## CeFe₂H₆ (space group P6/mmm)
r²SCAN results
(ρλ)_max (worst transport axis): 480 ×10⁻¹⁶ Ω m²